Calculated properties

the reaction Si3H8* → SiH3SiH2* + SiH3* on Si-terminated C54-TiSi2(111) precovered with 3.9 (Cp) per nm² (periodic surface cell of 1.82 square nanometres) was studied in RPBE//rev-vdW-DF2 (remark: the layer has a lower arrangement that the search missed; the saddle has no imaginary mode on a rigid slab; the layer rearranges into a higher form than its reference, and a lower one may exist; DFT didn't follow the whole path; it binds differently on the clean surface; the clean surface's cell may differ in width), where its transition-state destabilisation relative to the clean surface, both energies referenced to the gas (positive = less stable) equals 3.16 eV.

Within PBEsol + Landauer transport, Ru at the Σ3 (110) twist grain boundary in bcc Mo (substituting for Mo, 1.19 solute atoms per nm²) (remark: the same calculation in r2SCAN missed its lab check on pure metals' clean boundaries; may not be converged) is found to have an excess specific resistance relative to the clean boundary of -0.014 fΩ m², a specific resistance (resistance × area) of 0.727 fΩ m², a mean probability of electron backscattering at the interface of 46.5 % and a Landauer conductance per unit cross-sectional area of 0.6399 ×10¹⁵ S/m².